Simulation summary

## Zr4FeGa in P4/mcc
r2SCAN meta-GGA results
DOS at the Fermi level: 0.81 per eV per atom

## Y6Mg23Rh in Fm-3m
r2SCAN meta-GGA results
DOS at the Fermi level: 0.72 per eV per atom

## Zr3CoGa5 in P-62m
r2SCAN meta-GGA results
DOS at the Fermi level: 0.36 per eV per atom

## BaCa5Ag6 in Cmmm
r2SCAN meta-GGA results
DOS at the Fermi level: 0.74 per eV per atom